{"compound": "SnxIr1−xO2 (x = 0.75)", "space_group": "P4_2/mnm", "system": "random alloy", "method": "DFT (r2SCAN)", "enthalpy of formation [eV per atom]": -1.60}
{"compound": "alpha-O5TiY2", "system": "point defect Nb_Ti", "method": "r2SCAN with HSE06 band edges", "Ec − ε(+/0) [eV]": 0.83, "Ec − ε(0/-) [eV]": 0.24}
{"compound": "BaRh2Si9", "space_group": "C2/c", "system": "electrons", "method": "r2SCAN with spin–orbit coupling", "remark": "The undoped crystal's own electrons and holes change the coefficient by 10 μV/K or more up to 10¹⁹ per cm³ at 300 K, up to 10²⁰ at 600 K and up to 10²⁰ at 900 K, and the second set's often at heavier doping and lower temperature too. Those values, of which some even have their sign reversed, hang on the gap, and on giving electrons and holes the same relaxation time. HSE06 gives these bands a gap of 0.33 eV", "thermoelectric power at 900 K and a carrier density of 1e+18 cm⁻³ [uV/K]": 69, "thermoelectric power at 900 K and a carrier density of 1e+19 cm⁻³ [uV/K]": 58, "thermoelectric power at 900 K and a carrier density of 1e+20 cm⁻³ [uV/K]": -45}
{"compound": "monoclinic Ge2HfO6", "space_group": "C2/c", "system": "point defect Al_Hf, under the most favorable growth conditions for the defect", "method": "r2SCAN with HSE06 band edges", "formation energy (charge 0, Fermi level at VBM) [eV]": 2.32, "formation energy (charge -1, Fermi level at VBM) [eV]": 3.86}
{"compound": "W2SeS3", "space_group": "P-6m2", "system": "holes", "method": "r2SCAN with spin–orbit coupling", "remark": "The undoped crystal's own electrons and holes change the coefficient by 10 μV/K or more up to 10¹⁸ per cm³ at 900 K, and the second set's often at heavier doping and lower temperature too. Those values hang on the gap, and on giving electrons and holes the same relaxation time. r2SCAN usually makes a gap too narrow. HSE06 gives these bands a gap of 1.14 eV", "maximum power factor divided by relaxation time at 900 K [×10¹⁰ W/(m K² s)]": 17}
{"compound": "orthorhombic Mn2Ni5Pt", "space_group": "Pbam", "method": "r2SCAN with spin–orbit coupling", "magnetic anisotropy constant K [MJ/m³]": 0.54, "MCA energy [meV per magnetic atom]": 0.045, "μ₀H_a [T]": 0.99, "hardness parameter κ": 0.60, "theoretical maximum energy product [kJ/m³]": 367}
{"compound": "orthorhombic ordered TiGa0.25Al0.75", "space_group": "Pmmm", "method": "DFT (r2SCAN)", "universal anisotropy factor AU": 0.79}
{"compound": "monoclinic zinc orthoarsenate", "space_group": "P2_1/c", "system": "point defect Co_Zn, 2a (0, 0, 0)", "method": "r2SCAN with HSE06 band edges", "remark": "further charges may be stable", "classical electron capture barrier for charge state +1 [eV]": 0.98}
{"compound": "La4IrAg2", "space_group": "C2/m", "method": "DFT (r2SCAN)", "plasma frequency [eV]": 2.21, "Fermi-surface rms average of vF [×10⁵ m/s]": 2.62, "λ × ρ0 [×10⁻¹⁶ Ω m²]": 28.6, "plasma frequency along the direction where it is lowest [eV]": 1.96, "largest intraband plasma frequency [eV]": 2.34, "best-axis ρλ [×10⁻¹⁶ Ω m²]": 25.7}
{"compound": "tetragonal Al8LuMn4", "space_group": "I4/mmm", "system": "neutral point defect V_Al, Al-rich chemical potentials, position 8i, (x, y, z) = (0.34, 0, 0)", "method": "DFT (r2SCAN)", "unrelaxed E_form [eV]": 2.29}
{"compound": "tetragonal AuIn4Zr5", "space_group": "P4/mmm", "system": "197Au Mössbauer spectrum", "method": "DFT (r2SCAN)", "electric quadrupole splitting at the gold nucleus [mm/s]": -1.95, "principal component of the electric field gradient at the gold site [×10²¹ V/m²]": -18.4, "EFG asymmetry (Au)": 0.00}
{"compound": "rhombohedral cesium dibromoiodide", "space_group": "R-3m", "method": "r2SCAN+rVV10 shifted to the HSE06 gap", "Abbe number (νd)": 13}
{"compound": "orthorhombic O4SbSn", "space_group": "Cmmm", "system": "at T = 600 K", "method": "DFT (r2SCAN)", "cutoff frequency for 50% of the phonon heat transport [cm⁻¹]": 78, "cutoff frequency for 90% of the phonon heat transport [cm⁻¹]": 348}
{"compound": "orthorhombic BiCuS4Zr", "space_group": "Imma", "method": "GW (G0W0@r2SCAN)", "theoretical minimum direct band gap [eV]": 1.17, "theoretical E_gap with SO coupling [eV]": 0.92, "theoretical lowest direct energy gap with spin–orbit effects [eV]": 1.12}
{"compound": "hexagonal Ag2F6Hf", "space_group": "P-62m", "system": "point defect H_i", "method": "r2SCAN with HSE06 band edges", "Ec − ε(+/-) [eV]": 1.10}
{"compound": "amorphous Sc1O1.09N0.27 on Si", "method": "r2SCAN with hybrid band edges", "remark": "a learned potential made the glass; this method failed its lab check", "CBO (Sc1O1.09N0.27 relative to Si) [eV]": 1.227}